With GFN1-xTB (tight binding), we obtain for C1 Si1 in Imm2 ((100) in-plane biaxial strain of +1.6%, no out-of-plane cell relaxation) a calculated Eg of 1.28 eV. Experimentally, unstrained C1 Si1 (4H, P63mc) has a band gap of 3.3 eV (indirect).
Calculations on Al1 In1 Li2 S3 Se1 in P1 (+1.6% (001) biaxial strain) with M08-HX yield a calculated Eg of 5.92 eV.
Calculations on As1 In4 N1 P1 Sb1 in I-4 with r²SCAN+D4 yield a calculated Eg of 0.00 eV.
With HSE06+D3(BJ), we obtain for MoNbS2Se2 in P-6m2 (on the lattice of MoVS2Se2) a calculated Eg of 0.00 eV.
Calculations on Ba1 N2 S2 Sr4 in C2/m with r²SCAN+D3(BJ) yield a calculated Eg of 1.19 eV.
With HSE06+D3, we obtain for Br2 Cl1 Sc1 in C2/m a calculated Eg of 4.36 eV.
Calculations on In2Al5As6Sb in R3m (-1.5% biaxial strain in the (0001) plane) with WC yield a calculated Eg of 0.00 eV.
With HSE06, we obtain for ordered Cu2Te0.5Se2.5 in I4/m a calculated Eg of 0.00 eV.
Calculations on ScAlB4 in P6/mmm (1 + 1 superlattice) with PBEsol yield a calculated Eg of 0.00 eV.
With r2SCAN, we obtain for half-Heusler TiPtGe in F-43m (-3% biaxial strain in the (110) plane) a calculated Eg of 0.91 eV.
With MS0, we obtain for Cd3Hg2S5 in R3m (-3% uniaxial strain along [0001]) a calculated Eg of 0.49 eV.
With PBEsol+DMFT, we obtain for WRu3Al2 in P4/mmm a calculated Eg of 0.00 eV.
Calculations on 1T-NbTe2 (at 1 gigapascals) with BEEF-vdW yield a calculated Eg of 0.00 eV. When NbTe2 (C2/m) at ambient pressure is measured, the band gap is 0 eV (a metal, no gap).
With GW (G₀W₀@HSE06), we obtain for MoTeSe in Cm a calculated Eg of 1.31 eV.
With HSE06, we obtain for As1 Au1 Cs2 in Cmcm (at 8 gigapascals) a calculated Eg of 1.04 eV.
Calculations on stannite Cu2CdSnS4 with mBJ yield a calculated Eg of 0.57 eV. Experiment gives Cu2CdSnS4 (I-42m) a band gap of 1.4 eV (tetragonal).